| compound | space group | system | theory | HSE06 density-of-states hole mass mdh [m_e] |
|---|---|---|---|---|
| Tl2ZnGeTe4 | I-42m | - | HSE06 with spin-orbit coupling where it matters, at 300 K | 1.15 |
| BaAl2Te4 | P4/nbm | - | HSE06 with spin-orbit coupling where it matters, at 300 K | 0.75 |
| TlCu15Zn8Ge8S32 | P-4 | carriers: holes | HSE06 with spin-orbit coupling where it matters, at 300 K | 4.05 |
| Cd2Sn2As3P | C2 | - | HSE06 with spin-orbit coupling where it matters, at 300 K | 0.32 |